According to rev-vdW-DF2//r²SCAN+rVV10, TaCl5 adsorbed on bare monoclinic ZrO2(-111) (coverage 0.75 per nm², intact) (remark: not checked against measurements) has an adsorption energy, negative when adsorption is favourable of -2.93 eV.
At the RPBE//rev-vdW-DF2 level, atomic F adsorbed on Mo(321) precovered with 10.8 F per nm² (1.11 nm² cell) (remark: the same calculation in rev-vdW-DF2 missed its lab check on clean surfaces) shows a surface binding energy of the adsorbate, E_b (negative if bound) of -3.91 eV and a coverage-induced change in adsorption energy from the clean surface (positive if weaker) of 1.44 eV.
At the rev-vdW-DF2//r²SCAN+rVV10 level, H2O2 on the dehydroxylated, siloxane-bridged α-quartz SiO2(0001) surface (undissociated, 0.70 molecules/nm²) (remark: not checked against measurements) shows an adsorption energy, negative when adsorption is favourable of -0.25 eV.
At the HSE06-D3//r²SCAN+rVV10 level, chlorine adatom on fluorine-terminated silicon (100)-(2×1) with one fluorine atom on each dimer atom (adsorbate density 0.85 nm^-2) (remark: not checked against measurements; a bond of the surface opens) shows an adsorption energy, negative when adsorption is favourable of -2.46 eV and an E(adsorbate/surface) − E(surface) − ½E(Cl2) of -1.15 eV.
At the RPBE//rev-vdW-DF2 level, N2H4 adsorbed on Ru(0001) precovered with 1.9 acac per nm² (1.59 nm² cell, acac: acetylacetonate) (remark: the same calculation in rev-vdW-DF2 missed its lab check on clean surfaces) shows a surface binding energy of the adsorbate, E_b (negative if bound) of -1.16 eV.
According to RPBE-D3//r²SCAN+rVV10, amorphous Al2O3 bearing 7.2 OH per nm², with adsorbed NbCl5 (undissociated, 0.90 molecules/nm²) (remark: not checked against measurements; one small patch, and a learned potential made the glass; the surface is metastable, as it has a lower form) has an adsorption energy, negative when adsorption is favourable of -1.78 eV.
At the ωB97M-V//r²SCAN+rVV10 level, CO2 adsorbed on fluorinated monoclinic HfO2(001) with 7.6 bridging F per nm² (undissociated, 0.95 molecules/nm²) (remark: not checked against measurements; one of several forms of this termination; the surface is metastable, as it has a lower form) shows an adsorption energy, negative when adsorption is favourable of -0.63 eV.
According to HSE06-D3//r²SCAN+rVV10, Ru(EtCp)2 adsorbed on bare anatase TiO2(101) (coverage 0.52 per nm², intact) (remark: not checked against measurements) has an adsorption energy, negative when adsorption is favourable of -1.13 eV.
At the rev-vdW-DF2//r²SCAN+rVV10 level, HBr adsorbed on the clean p(2×2) Si0.5Ge0.5(100) surface with buckled dimers (undissociated, 0.82 molecules/nm²) (remark: the same calculation in r2SCAN+rVV10 missed its lab check; one random arrangement of the alloy; at best metastable, as a reacted form is lower in r2SCAN+rVV10) shows an adsorption energy, negative when adsorption is favourable of -0.34 eV.
At the RPBE//rev-vdW-DF2 level, Si2H6 adsorbed on Si-terminated tetragonal MoSi2(112) precovered with 12.1 O per nm² (1.24 nm² cell) (remark: the same calculation in rev-vdW-DF2 missed its lab check on clean surfaces; the surface itself rearranges; the layer has a lower arrangement that the search missed; may include a further rebuilding of the surface) shows a surface binding energy of the adsorbate, E_b (negative if bound) of 0.09 eV.
According to r²SCAN+rVV10, HNMe2 adsorbed on Ge(100)-(2×1), with one Cl on each dimer atom (undissociated, 0.78 molecules/nm²) (remark: not checked against measurements) has an adsorption energy, negative when adsorption is favourable of -0.56 eV.
At the rev-vdW-DF2 level, cyclo[CH2CH2CH2CH2CH2] adsorbed on Al/Ni-terminated NiAl(110) (remark: this method missed its lab check) shows a surface binding energy of the adsorbate, E_b (negative if bound) of -0.39 eV and an energy of formation from CH4(g) and H2(g) of 3.07 eV.
According to rev-vdW-DF2, BCl3 adsorbed on the W(110) surface (remark: this method missed its lab check) has a surface binding energy of the adsorbate, E_b (negative if bound) of -2.10 eV and an E_form (ref. HCl(g), BH3(g), H2(g)) of -4.51 eV.
According to RPBE//rev-vdW-DF2, CO adsorbed on Rh(111) with an O precoverage of 7.9 nm⁻² (simulation cell of 1.01 nm² in the surface plane) (remark: the same calculation in rev-vdW-DF2 missed its lab check on clean surfaces; the layer rearranges into a higher form than its reference, and a lower one may exist; the search may have missed a lower arrangement of the layer) has a surface binding energy of the adsorbate, E_b (negative if bound) of -0.90 eV and a coverage-induced change in adsorption energy from the clean surface (positive if weaker) of 0.69 eV.
At the rev-vdW-DF2 level, AlCl2F adsorbed on Al-terminated Al3Ta(110) (remark: this method missed its lab check) shows a surface binding energy of the adsorbate, E_b (negative if bound) of -2.39 eV and a formation energy referenced to solid Al and gas-phase HCl, HF and H2 of -5.64 eV.
According to rev-vdW-DF2//r²SCAN+rVV10, atomic H adsorbed on GaAs(100)-(2×2), ending in As dimers with one H each (coverage 0.78 per nm²) (remark: not checked against measurements; at best metastable, as a reacted form is lower in r2SCAN+rVV10; a bond of the surface opens) has an adsorption energy, negative when adsorption is favourable of -1.60 eV and an E(adsorbate/surface) − E(surface) − ½E(H2) of 0.83 eV.
At the r²SCAN+rVV10 level, WCl5 on hydroxylated wurtzite ZnO (10-10) with 3.0 on-top OH, 3.0 bridging OH and 3.0 co-adsorbed H2O molecules per nm² (undissociated, 0.75 molecules/nm²) (remark: not checked against measurements; a bond of the surface opens) shows an adsorption energy, negative when adsorption is favourable of -3.05 eV.
According to rev-vdW-DF2//r²SCAN+rVV10, B2H6 on the bare AlN(10-10) surface (undissociated, 1.08 molecules/nm²) (remark: not checked against measurements; at best metastable, as a reacted form is lower in r2SCAN+rVV10) has an adsorption energy, negative when adsorption is favourable of -0.79 eV.
According to HSE06-D3//r²SCAN+rVV10, SiMeCl3 adsorbed on a free monolayer of MoS2 (undissociated, 0.72 molecules/nm²) (remark: not checked against measurements) has an adsorption energy, negative when adsorption is favourable of -0.60 eV.